First-principles data

We ran PBE+D3(BJ) on the Pd-Pb-Bi compound PdPbBi in I4mm (+1.5% biaxial strain in the (001) plane, other dimensions held) and found that its mean distance to the closest neighbouring atom is 2.963 Å, its distance from bismuth to the closest atom in its first coordination shell is 2.929 Å and its longest Bi bond length in the first coordination shell is 2.929 Å. When ordered Cd0.75Hg0.25Te in P3m1 (+1% biaxial strain in the (0001) plane, other dimensions held) is calculated with DFT-PBEsol, the mean distance to the closest neighbouring atom is 2.833 Å, the distance from tellurium to the closest atom in its first coordination shell is 2.831 Å and the longest Te bond length in the first coordination shell is 2.842 Å. We ran DFT-PBEsol on Sn2Hf4CN in P-3m1 (on the lattice of Ti4Sn2CN) and found that its mean distance to the closest neighbouring atom is 2.333 Å and its average distance from the Hf site to its 3 nearest neighbors is 2.167 Å. When ordered Ba0.5Ca0.5TiO3 in P4/mmm (+4.5% biaxial strain in the (001) plane, other dimensions held) is calculated with DFT-PBEsol, the mean distance to the closest neighbouring atom is 2.154 Å, the distance from calcium to the closest atom in its first coordination shell is 2.759 Å and the longest Ca bond length in the first coordination shell is 2.895 Å.